Calculated properties

## triclinic Lu4Hf3O12 (P-1, #2)
r2SCAN meta-GGA results
hole Fröhlich mass: 5.3 mₑ
electron effective mass in the Fröhlich model: 1.4 mₑ

## monoclinic K6Ge2O7 (P21/c, #14)
r2SCAN meta-GGA results
volume: 18.2 A^3/atom

## monoclinic AgAuTeSe3 (P21/m, #11)
r2SCAN+SOC results
remark: The undoped crystal's own electrons and holes change the coefficient by 10 μV/K or more up to 10¹⁹ per cm³ at 300 K, up to 10²⁰ at 600 K and up to 10²⁰ at 900 K, and the second set's often at heavier doping and lower temperature too. Those values hang on the overlap, and on giving electrons and holes the same relaxation time. r2SCAN can close a real gap. HSE06 gives these bands a gap of 0.28 eV
S_undoped(300 K): 16 μV K⁻¹
S_undoped(600 K): 12 μV K⁻¹
S_undoped(900 K): 5 μV K⁻¹

## tetragonal digallium pentatelluride (Ga2Te5) (I4/m, #87), 600 K
r2SCAN+rVV10 results
phonon thermal conductivity along the a axis: 1.2 W m⁻¹ K⁻¹
lattice thermal conductivity along [010]: 1.2 W m⁻¹ K⁻¹
κ_ph ∥ c: 2.0 W m⁻¹ K⁻¹

## monoclinic Rb2Bi2(SeO3)3F2 (Cm, #8)
r2SCAN meta-GGA results
closest Se–O contact distance: 1.69 Å
closest Bi–F contact distance: 2.23 Å
closest Bi–O contact distance: 2.30 Å
closest Rb–F contact distance: 2.80 Å

## orthorhombic La3InO6 (Cmc21, #36), 300 K
r2SCAN meta-GGA results
phonon thermal conductivity along the a axis: 3.0 W m⁻¹ K⁻¹
lattice thermal conductivity along [010]: 2.6 W m⁻¹ K⁻¹
κ_ph ∥ c: 3.9 W m⁻¹ K⁻¹

## trigonal Rb2Al2Sb2O7 (P-3m1, #164)
r2SCAN meta-GGA results
single-axis rms displacement u_rms (Rb, 298 K): 0.125 Å
single-axis rms displacement u_rms (Al, 298 K): 0.094 Å
single-axis rms displacement u_rms (Sb, 298 K): 0.097 Å
single-axis rms displacement u_rms (O, 298 K): 0.120 Å

## monoclinic Mg6SeS5 (C2/m, #12), 300 K
r2SCAN meta-GGA results
phonon thermal conductivity along the a axis: 6.5 W m⁻¹ K⁻¹
lattice thermal conductivity along [010]: 6.1 W m⁻¹ K⁻¹
κ_ph ∥ c: 6.5 W m⁻¹ K⁻¹

## monoclinic Be2Si2AsP3 (C2, #5)
r2SCAN+SOC results
undoped thermopower S at 600 K with relaxation time inversely proportional to the DOS: -637 μV K⁻¹
undoped thermopower S at 900 K with relaxation time inversely proportional to the DOS: -387 μV K⁻¹

## orthorhombic K2AgSb (Cmcm, #63), mobile holes (h⁺)
HSE06+SOC results
maximum PF/τ at 300 K: 22 ×10¹⁰ W/(m K² s)
maximum PF/τ at 600 K: 35 ×10¹⁰ W/(m K² s)
maximum PF/τ at 900 K: 42 ×10¹⁰ W/(m K² s)

## tetragonal CuMg2AlSe4 (I-42m, #121)
r2SCAN meta-GGA results
root mean square atomic displacement (Se, ∥ c, 298 K): 0.104 Å
u_rms of Se perpendicular to c at 298 K: 0.105 Å

## monoclinic UO2(H2AsO4)2·H2O (C2/c, #15), n-type carriers
r2SCAN+SOC results
remark: The electrons are so heavy that they may hop rather than move in bands, which the calculation assumes
thermoelectric power at 300 K and a carrier density of 1e+18 cm⁻³: -791 μV K⁻¹
thermoelectric power at 300 K and a carrier density of 1e+19 cm⁻³: -593 μV K⁻¹
thermoelectric power at 300 K and a carrier density of 1e+20 cm⁻³: -394 μV K⁻¹
thermoelectric power at 300 K and a carrier density of 1e+21 cm⁻³: -188 μV K⁻¹